We ran r2SCAN+rVV10 on the band of the symmetric C-H stretch of CH3 bonded to Si (2 modes per cell) at the reacting site before the step O-H* + O-SiMe2(NMe2)* → (O)2SiMe2* + HNMe2 (earlier: SiMe2(NMe2)2 binds at O-H and loses NMe2 as HNMe2) on a-InGaZnO4 with 6.9 surface OH sites per nm² (1.2 nm² per periodic cell) (remark: such values missed their lab check in r2SCAN+rVV10; one small patch, and a learned potential made the glass) and found that its position of the band's lowest-lying mode in the harmonic approximation is 2998 cm^-1 and its highest harmonic frequency in the band is 3009 cm^-1.
When the band of the O-H stretch of weakly hydrogen-bonded OH bonded to Si (the higher in wavenumber of 2 such; 4 modes per cell) at the reacting site after the step O-MoOCl3* + H2O → O-MoOCl2(OH)* + HCl (earlier: MoOCl4 binds at O-H and loses Cl as HCl) on α-cristobalite SiO2(101) slab bearing 4.9 single silanols (≡Si-OH) per square nanometer of surface (1.6 nm² per periodic cell) is calculated with r2SCAN+rVV10 (remark: such values missed their lab check in r2SCAN+rVV10; the product may have lower forms), the position of the band's lowest-lying mode in the harmonic approximation is 3695 cm^-1, the highest harmonic frequency in the band is 3772 cm^-1, the harmonic frequency ω seen with the IR field perpendicular to the surface plane is 3709 cm^-1 and the harmonic frequency for in-plane polarization is 3726 cm^-1.
When the band of the antisymmetric deformation of CH3 bonded to Si (mixed with the antisymmetric deformation of CH3 bonded to N; 6 modes per cell) at the reacting site after the step SiMe3(NMe2) → SiMe3* + NMe2* on bare Ag(111) (1.2 nm² cell) is calculated with r2SCAN+rVV10 (remark: such values missed their lab check in r2SCAN+rVV10; the product may have lower forms), the position of the band's lowest-lying mode in the harmonic approximation is 1416 cm^-1 and the highest harmonic frequency in the band is 1444 cm^-1.
We ran r2SCAN+rVV10 on the band of the rock of CH3 bonded to Al (the 2nd highest in wavenumber of 3 such; 4 modes per cell) at the reacting site after the step O-SiMe3* + Al2Me6 → O-Al2Me5* + SiMe4 (earlier: SiMe3(NMe2) binds at O-H and loses NMe2 as HNMe2) on hydroxyl-terminated α-Al2O3(0001) (15.3 μ-OH/nm²) (1.4 nm² per periodic cell) (remark: such values missed their lab check in r2SCAN+rVV10; the product may have lower forms) and found that its position of the band's lowest-lying mode in the harmonic approximation is 717 cm^-1 and its highest harmonic frequency in the band is 747 cm^-1.
When the band of the symmetric C-H stretch of CH3 bonded to Si (3 modes per cell) at the reacting site after the step N-H* + SiMe3(NMe2) → N-SiMe3* + HNMe2 on β-Si3N4(10-10) with surface densities of 4.5 nm⁻² for NH2 and 4.5 nm⁻² for NH (1.3 nm² per periodic cell) is calculated with r2SCAN+rVV10 (remark: such values missed their lab check in r2SCAN+rVV10; the product may have lower forms), the position of the band's lowest-lying mode in the harmonic approximation is 3001 cm^-1, the highest harmonic frequency in the band is 3014 cm^-1, the harmonic frequency ω seen with the IR field perpendicular to the surface plane is 3012 cm^-1 and the harmonic frequency for in-plane polarization is 3005 cm^-1.
When the band of the C-C stretch of CH bonded to two C and Ru (the 3rd highest in wavenumber of 3 such; 3 modes per cell) at the reacting site after the step RuCp2 → C10H9Ru* + H* (RuCp2 dissociates at a C-H bond of a ring) on Ru(0001), with a quarter layer of O in hcp hollows (2×2) (1.0 nm² cell) is calculated with r2SCAN+rVV10 (remark: such values missed their lab check in r2SCAN+rVV10; the product may have lower forms), the position of the band's lowest-lying mode in the harmonic approximation is 1095 cm^-1 and the highest harmonic frequency in the band is 1124 cm^-1.
When the band of the symmetric C-H stretch of CH3 bonded to N (the lower in wavenumber of 2 such; 2 modes per cell) at the reacting site after the step SiMe2(NMe2)2 → SiMe2(NMe2)* + NMe2* on bare (-111) surface of monoclinic HfO2 (1.3 nm² per periodic cell) is calculated with r2SCAN+rVV10 (remark: such values missed their lab check in r2SCAN+rVV10; the product may have lower forms), the position of the band's lowest-lying mode in the harmonic approximation is 2893 cm^-1, the highest harmonic frequency in the band is 2908 cm^-1, the harmonic frequency ω seen with the IR field perpendicular to the surface plane is 2906 cm^-1 and the harmonic frequency for in-plane polarization is 2901 cm^-1.
We ran r2SCAN+rVV10 on the band of the Rh-F stretch of F bonded to Mo and Rh (mixed with the skeletal bend at Mo bonded to five F and three Rh; 2 modes per cell) at the reacting site after the step MoF6 → MoF5* + F* on uncovered (111) face of rhodium (1.0 nm² per periodic cell) (remark: such values missed their lab check in r2SCAN+rVV10; the product may have lower forms) and found that its position of the band's lowest-lying mode in the harmonic approximation is 316 cm^-1 and its highest harmonic frequency in the band is 346 cm^-1.
When the band of the umbrella of CH3 bonded to N (mixed with the antisymmetric deformation of CH3 bonded to Si; 2 modes per cell) at the reacting site after the step SiMe3(NMe2) → SiMe3* + NMe2* on bare InP(110) (1.5 nm² cell) is calculated with r2SCAN+rVV10 (remark: the product may have lower forms), the position of the band's lowest-lying mode in the harmonic approximation is 1417 cm^-1 and the highest harmonic frequency in the band is 1442 cm^-1.
When the band of the bend of CH bonded to two C and two Mo (mixed with the bend of CH bonded to two C and Mo; C-C stretch of CH bonded to two C and Mo; the 4th highest in wavenumber of 7 such; 2 modes per cell) at the reacting site after the step RuCp2 → Ru(C5H5)* + C5H5* on uncovered (110) face of molybdenum (1.1 nm² per periodic cell) is calculated with r2SCAN+rVV10 (remark: such values missed their lab check in r2SCAN+rVV10; the product may have lower forms), the position of the band's lowest-lying mode in the harmonic approximation is 1033 cm^-1 and the highest harmonic frequency in the band is 1054 cm^-1.
We ran r2SCAN+rVV10 on the band of the antisymmetric N-C stretch of CH2 bonded to C and N (mixed with the rock of CH3 bonded to C; rock of CH2 bonded to C and N; 6 modes per cell) at the reacting site after the step Si-H* + Hf(NEt2)4 → Si-Hf(NEt2)3* + HNEt2 on Si(100)-(2×1), with one H on each dimer atom (1.2 nm² cell) (remark: the product may have lower forms) and found that its position of the band's lowest-lying mode in the harmonic approximation is 1125 cm^-1, its highest harmonic frequency in the band is 1223 cm^-1, its harmonic frequency ω seen with the IR field perpendicular to the surface plane is 1205 cm^-1 and its harmonic frequency for in-plane polarization is 1178 cm^-1.
When the band of the bend of GeH bonded to three Si (2 modes per cell) at the reacting site before the step O-H* + HfCl4 → O-HfCl3* + HCl on Si0.5Ge0.5(100) with each dimer bearing OH at its Si end and H at its Ge end, on alternating sides from dimer to dimer along the row (1.2 nm² per periodic cell) is calculated with r2SCAN+rVV10 (remark: one random arrangement of the alloy), the position of the band's lowest-lying mode in the harmonic approximation is 549 cm^-1 and the highest harmonic frequency in the band is 573 cm^-1.
We ran r2SCAN+rVV10 on the band of the O-H stretch of weakly hydrogen-bonded OH bonded to two Zr (2 modes per cell) at the reacting site after the step O-H* + HfCl4 → O-HfCl3* + HCl on hydroxylated monoclinic ZrO2(001), with 7.5 bridging OH per nm² (1.1 nm² cell) (remark: such values missed their lab check in r2SCAN+rVV10; the product may have lower forms) and found that its position of the band's lowest-lying mode in the harmonic approximation is 3727 cm^-1 and its highest harmonic frequency in the band is 3734 cm^-1.
When the band of the N-C stretch of CH3 bonded to N (mixed with the C-C stretch of CH3 bonded to C; the lower in wavenumber of 2 such; 3 modes per cell) at the reacting site after the step Ge-H* + Hf(NEtMe)4 → Ge-Hf(NEtMe)3* + HNEtMe on Ge(100)-(2×1), with one H on each dimer atom (1.3 nm² cell) is calculated with r2SCAN+rVV10 (remark: the product may have lower forms), the position of the band's lowest-lying mode in the harmonic approximation is 992 cm^-1, the highest harmonic frequency in the band is 1031 cm^-1, the harmonic frequency ω seen with the IR field perpendicular to the surface plane is 994 cm^-1 and the harmonic frequency for in-plane polarization is 1019 cm^-1.
When the band of the C-H stretch of CH bonded to three C (16 modes per cell) on H-terminated diamond(111) (one H per surface C atom) (0.9 nm² per periodic cell) is calculated with r2SCAN+rVV10, the position of the band's lowest-lying mode in the harmonic approximation is 2915 cm^-1 and the highest harmonic frequency in the band is 2949 cm^-1.